1. B-Ta2O5 [C2/c], -1.5% biaxial strain in the (001) plane: N12 one-third of the trace of the high-frequency dielectric tensor 5.506, n<sub>avg</sub> (long-wavelength limit, mean over directions) 2.346 [experimental value: unstrained Ta2O5 (phase not stated): electronic permittivity = 4.84 (refractive index squared), refractive index = 2.28 (at 400 nm)]
2. Ag<sub>2</sub>TaNb<sub>5</sub>O<sub>16</sub> [P1]: GGA-PBEsol (remark: without LO-TO splitting) highest phonon wavenumber at q = 0 (without LO–TO splitting) 873 1/cm
3. Ti<sub>2</sub>Mo<sub>2</sub>S<sub>5</sub>Te<sub>3</sub> [P3m1], +2.25% axial strain in the [1-100] direction: rVV10 DOS within ~0.4 eV of E<sub>F</sub> 0.505 states/eV per atom, E<sub>strain</sub> 2.572 meV atom⁻¹, uniaxial stress σ (positive in tension) 1.726 GPa
4. ordered Sn<sub>0.2</sub>Si<sub>0.4</sub>Ge<sub>0.4</sub> [Cm]: r²SCAN shortest Si–neighbor distance in the first coordination shell 2.385 Å, distance from Si to its farthest first-shell neighbor 2.600 Å